First-principles data

GGA-PBEsol predicts that a Pd_Ru center in RuAl2 (I4/mmm) (1 out of 16) has a substitution energy of 0.44 eV.

r²SCAN+D3(BJ) gives a Ca_Li center in LiO8 (P-1) (1 out of 4) (remark: doubtful: a missing or small moment may come from starting with too little spin, or none) a substitution energy of -2.56 eV.

GGA-PBEsol gives Se substituting for O (site 8 of 8) in SiO2 (P1) (1 in 40) a substitution energy of 4.29 eV.

GGA-PBEsol gives a H_O center (5-fold site) in lanthanum vanadite (LaVO3) (Pnma) (1 out of 24) (remark: not the ground state) a substitution energy of 4.61 eV.

HSE06 predicts that a Cd_In center in In2MnTeO8 (Cmmm) (1 out of 4) (remark: doubtful: it includes the strain energy of another functional's geometry) has a substitution energy of 3.82 eV.

revTPSS gives vanadium at the Ti position in Ti2Ir6B (Fm-3m) (1 out of 8) (remark: doubtful: it includes the strain energy of another functional's geometry) a substitution energy of 1.74 eV.

SG4 gives As substituting for Sn in Ni2AuSn (I4/mmm) (1 in 8) (remark: doubtful: it includes the strain energy of another functional's geometry) a substitution energy of 0.61 eV.

SevenNet-0 (machine-learned potential) gives an O_N center in Ti4InGeN2 (P-6m2) (1 out of 8) a substitution energy of -0.61 eV.

r²SCAN gives a P_Te center (next to 2 Bi, 3 In and 1 Sb) in In2BiSbTe4 (P2/m) (1 out of 16) (remark: doubtful: the cells may differ in a second way, such as a distortion that only some of them made, so their differences needn't come from the stated change) a substitution energy of 0.55 eV.

HSE06 predicts that an Al_Cd center in CdZn3Te4 (P1) (1 out of 4) (remark: doubtful: it includes the strain energy of another functional's geometry) has a substitution energy of 1.49 eV.

GGA-PBEsol gives Cd substituting for In in NaAgIn2Te4 (I-42m) (1 in 8) a substitution energy of 0.46 eV.

GGA-PBEsol gives a Ga_As center in CaNi2SiAs (I4mm) (1 out of 5) a substitution energy of 0.75 eV.

r²SCAN gives an As_O center (site 3 of 3) in Ba2LaRuO6 (P-1) (1 out of 18) (remark: not the ground state) a substitution energy of 5.62 eV.

r²SCAN gives a Pb_Nb center in TaNbW2 (F-43m) (1 out of 8) (remark: doubtful) a substitution energy of 2.55 eV.

PET-MAD-S 1.6 (machine-learned potential) predicts that Zr substituting for Ta (4-fold site) in Ta5B2Ge (Fmmm) (1 in 20) has a substitution energy of 0.90 eV.

r²SCAN predicts that a Cd_Cu center in PtCuZn3 (C2/c) (1 out of 6) has a substitution energy of 0.52 eV.

PET-MAD-S 1.6 (machine-learned potential) predicts that a Pb_Al center (next to 6 Al, 2 Cu, 1 Mo and 3 W) in W3MoCu2Al10 (P4/mmm) (1 out of 20) has a substitution energy of 2.59 eV.

PET-OMat-S (machine-learned potential) gives a Ca_Mg center (10-fold site) in Mg5YPt (Cmcm) (1 out of 30) a substitution energy of 0.06 eV.

HSE06 predicts that a Pb_V center in A15 V3Co (1 out of 24) has a substitution energy of 2.40 eV.

HSE06 gives an Ag_Au center in LaAu2Ge2 (I4/mmm) (1 out of 10) a substitution energy of 0.26 eV.

r²SCAN predicts that Cd substituting for Mn in Heusler Co2MnGa (Fm-3m) (1 in 8) has a substitution energy of 2.10 eV.

r²SCAN+rVV10 predicts that Li substituting for Pb (site 2 of 3) in Pb3SnS4 (P21/m) (1 in 12) (remark: doubtful) has a substitution energy of -0.78 eV.

PET-OMat-S (machine-learned potential) gives Cs substituting for K in K2AuMnBr6 (P-1) (1 in 6) a substitution energy of -0.28 eV.

GGA-PBEsol gives a Ce_Y center in zircon-type yttrium orthovanadate (1 out of 6) a substitution energy of 0.76 eV.

PET-MAD-S 1.6 (machine-learned potential) gives a P_C center in LaCo3CuC (P6/mmm) (1 out of 6) a substitution energy of -1.01 eV.

LDA predicts that a Si_Pd center in L12 TiPd3 (1 out of 24) (remark: doubtful: it includes the strain energy of another functional's geometry) has a substitution energy of 1.36 eV.

GGA-PBEsol gives a Cu_Zn center in CdHg2ZnS4 (I-42m) (1 out of 4) a substitution energy of 1.54 eV.

vdW-DF2 predicts that a Si_Se center (site 3 of 4) in 6R-tantalum diselenide (R3m) (1 out of 16) (remark: doubtful: it includes the strain energy of another functional's geometry) has a substitution energy of 1.97 eV.

MS-PBEl predicts that a S_C center (site 2 of 2) in TiMoC (R3m) (1 out of 8) (remark: doubtful: it includes the strain energy of another functional's geometry) has a substitution energy of 0.89 eV.

HSE06 gives an As_Sb center (13-fold site) in Ti2Fe3Sb2 (R3m) (1 out of 8) a substitution energy of -0.45 eV.

r²SCAN predicts that a W_Sb center in lithium thioantimonate (Li3SbS4) (I-42m) (1 out of 8) has a substitution energy of -0.41 eV.

PET-OMat-S (machine-learned potential) gives an As_Sn center in kesterite CZTSe (1 out of 5) a substitution energy of 1.20 eV.